According to r2SCAN with HSE06 band edges, Ti vacancy in TiSn7O16 (Immm) (in the growth that favours it most) has a formation energy with Fermi level in mid gap of 8.59 eV.
At the r2SCAN+rVV10 level, a (111) slab of C<sub>18</sub>H<sub>30</sub>CdN<sub>4</sub>O<sub>6</sub>S<sub>2</sub> (No. 2) (2 H termination above OH (out of OH<sub>2</sub>), H (out of OH<sub>2</sub>) and C, from the bulk band edges) shows an electron affinity of 2.94 eV.
According to r²SCAN, the (001) surface of Ho2ZnS4 (Pnma) (ending in Zn over half a plane of S, S and 4 Ho) (remark: 4f levels left out) has a filled surface states above valence top of 0.19 eV and a tensile surface stress averaged over directions of -0.2 N/m.
According to HSE06, a complex of the C vacancy and substitutional Cl on the C site in 4H-SiC (No. 186) (remark: Cl_C–v_C(+5) may not be converged) has a binding energy (positive if they attract) (Cl_C(+3) + v_C(+2) → Cl_C–v_C(+5)) of -1.91 eV.
According to r²SCAN, the neutral O vacancy in SrZnO<sub>2</sub> (No. 62) (4c site (0.26, 0.25, 0.46), under O-rich conditions) has a unrelaxed formation energy of 5.07 eV and a change of net moment of 0.0 μB.
According to r²SCAN, a statistically disordered mixed crystal of TaVC (No. 164) has a formation energy of -0.58 eV/atom.
According to r²SCAN, interstitial Si diffusion in zinc-blende BAs (charge state 0) has a migration barrier (in all three dimensions) of 1.89 eV.
At the r2SCAN+U+rVV10 level, NiTeO<sub>4</sub> (No. 74) shows a layer ionisation energy of 7.31 eV, a layer electron affinity of 5.62 eV, a layer thickness between outermost nuclei of 6.08 Å, a layer spacing in the crystal of 8.38 Å and a shortest contact between layers of 2.78 Å.
According to r²SCAN, a (001) slab of Sc<sub>7</sub>GeS<sub>5</sub> (No. 63) (S termination above Sc, S and Sc and, on the other side, Sc termination above S) has a mean surface energy of 1.06 J/m² and a mean tensile surface stress averaged over directions of 0.8 N/m.
At the HSE06 level, a (311) slab of rock-salt GeTe (half a plane of Ge termination above Te, from the bulk band edges) shows an ionization potential of 4.54 eV.
According to r²SCAN, the (310) surface of Ca4InO5 (I4/m) (ending in Ca4InO5 over Ca4InO5) has a surface energy of 0.35 J/m2.
According to HSE06, the (100) surface of LiAlCl4 (P21/c) (ending in Cl over Li, from the bulk band edges) has an ionization potential of 8.88 eV.
At the RPA+ on HSE06's orbitals level, O vacancy (V<sub>O</sub>) diffusion in bixbyite Y<sub>2</sub>O<sub>3</sub> (charge state +2) (remark: not checked against measurements) shows a migration barrier (one hop, over the third shortest distance, 3.12 Å) of 0.55 eV.
At the HSE06 level, a (001) slab of ZnMnAl<sub>4</sub>Se<sub>8</sub> (No. 81) (half a plane of Al termination above 2 Se and ZnAl, from the bulk band edges) shows an electron affinity of 4.33 eV.
According to r2SCAN with HSE06 band edges, substitutional F on the Se site in Sr<sub>2</sub>Sb<sub>2</sub>O<sub>2</sub>Se<sub>3</sub> (No. 12) (4i site at (0.37, 0, 0.3), under the growth conditions most favorable for the defect) (remark: further charges may be stable; By its imaginary polar vibration the perfect crystal would distort at 0 K, and these numbers are for the undistorted form) has a formation energy with Fermi level in mid gap of 1.12 eV.
At the r2SCAN with HSE06 band edges level, a Li interstitial defect in Zr<sub>3</sub>N<sub>4</sub> (No. 62) (in equilibrium with the host's decomposition products) shows a formation energy with Fermi level at valence band top (charge +1) of 0.35 eV and a formation energy with Fermi level at valence band top (charge 0) of 2.33 eV.
At the r2SCAN+rVV10 with HSE06 band edges level, substitutional P on the S site in NbS<sub>3</sub> (No. 14) (4e site (0.13, 0.07, 0.92)) shows a zero phonon line (hole capture at charge -1) of 0.93 eV, a relaxation energy (hole capture at charge -1) of 0.26 eV, a mean phonon energy (hole capture at charge -1) of 30 meV, a lower bound on the Huang Rhys factor (hole capture at charge -1) of 8.8, a classical barrier to nonradiative capture (hole capture at charge -1) of 0.43 eV and an emission peak if radiative (hole capture at charge -1) of 0.67 eV.
At the r²SCAN level, a (100) slab of α-P<sub>3</sub>N<sub>5</sub> (No. 15) (N termination above PN) shows an empty surface states below conduction bottom of 0.77 eV and a tensile surface stress averaged over directions of 1.0 N/m.
According to r²SCAN, a statistically disordered mixed crystal of Ti<sub>3</sub>Ga<sub>0.25</sub>Ge<sub>0.75</sub>C<sub>2</sub> (No. 194) has a formation energy of -0.95 eV/atom.
According to r²SCAN, a (110) slab of W<sub>3</sub>Si<sub>4</sub> (No. 139) (W<sub>3</sub>Si<sub>4</sub> termination above W<sub>3</sub>Si<sub>4</sub>) has an outer atoms move out from slab middle (W) of -0.12 Å and an outer atoms move out from slab middle (Si) of 0.09 Å.
At the r2SCAN with HSE06 band edges level, substitutional Al on the Ge site in TiGeO<sub>4</sub> (No. 65) (remark: further charges may be stable) shows a transition level above valence band (0/-1) of 0.31 eV and a transition level below conduction band (0/-1) of 2.58 eV.
At the HSE06 level, a complex of the Hf vacancy and substitutional Nb on the Hf site in m-HfO<sub>2</sub> (remark: the host may rearrange around Nb_Hf–v_Hf(+1); Nb_Hf–v_Hf can rearrange into a lower defect) shows a transition level above valence band (+1/-3) of 1.79 eV and a transition level below conduction band (+1/-3) of 3.90 eV.
At the r²SCAN level, the (112) surface of ZrNiP2 (P4/nmm) (ending in P over Zr) shows a tensile surface stress averaged over directions of 2.6 N/m.
At the r2SCAN with HSE06 band edges level, substitutional Cr on the Cu site in CuGeAsS (No. 160) (in the growth regime where the defect forms most readily) (remark: further charges may be stable) shows a formation energy with Fermi level in mid gap of 1.26 eV.
At the HSE06 level, substitutional Mg on the Y site in Y<sub>2</sub>S<sub>3</sub> (No. 62) (crystallographic site 4c, frac. coords. [0.01, 0.25, 0.19]) shows a transition level above valence band (+1/-1) of 0.50 eV and a transition level below conduction band (+1/-1) of 0.96 eV.
According to r2SCAN with HSE06 band edges, substitutional La on the Ca site in CaAgSb (No. 62) (in the growth regime where the defect forms most readily) (remark: further charges may be stable) has a formation energy with Fermi level at valence band top (charge +1) of 0.56 eV and a formation energy with Fermi level at valence band top (charge 0) of 0.96 eV.
At the HSE06 level, Ga on Zr's site next to Sc on Zr's site in monoclinic ZrO2 (P21/c) shows a metastable transition level above valence band (-1/-2) of 1.09 eV and a metastable transition level below conduction band (-1/-2) of 4.11 eV.
According to r2SCAN+rVV10 with HSE06 band edges, a Zn self-interstitial in leiteite (ZnAs<sub>2</sub>O<sub>4</sub>) (in the growth regime where the defect forms most readily) (remark: further charges may be stable) has a formation energy with Fermi level at valence band top (charge +2) of -1.92 eV, a formation energy with Fermi level at valence band top (charge +1) of 1.46 eV and a formation energy with Fermi level at valence band top (charge 0) of 3.60 eV.
At the HSE06 level, Pb on Tl's site in Tl3VSe4 (I-43m) shows a transition level above valence band (+1/0) of 1.33 eV, a transition level below conduction band (+1/0) of 0.97 eV, a transition level above valence band (0/-1) of 1.47 eV and a transition level below conduction band (0/-1) of 0.83 eV.
According to r2SCAN with HSE06 band edges, substitutional Cr on the Zn site in BaZn<sub>2</sub>(AsO<sub>4</sub>)<sub>2</sub> (No. 14) (Wyckoff site 4e at 0.08, 0.69, 0.06, growth conditions giving the lowest defect formation energy) (remark: further charges may be stable) has a formation energy with Fermi level at valence band top (charge +4) of -2.77 eV, a formation energy with Fermi level at valence band top (charge +3) of -3.32 eV, a formation energy with Fermi level at valence band top (charge +2) of -3.25 eV, a formation energy with Fermi level at valence band top (charge +1) of -1.24 eV, a formation energy with Fermi level at valence band top (charge 0) of 2.29 eV and a formation energy with Fermi level at valence band top (charge -1) of 6.37 eV.
According to r²SCAN, a (001) slab of Y<sub>4</sub>In<sub>2</sub>O (No. 11) (In termination above Y) has a tensile surface stress averaged over directions of 0.7 N/m.
At the r²SCAN level, B on Ga's site next to C on Ga's site in wurtzite GaN (P63mc) shows a transition level above valence band (+2/+1) of 0.08 eV.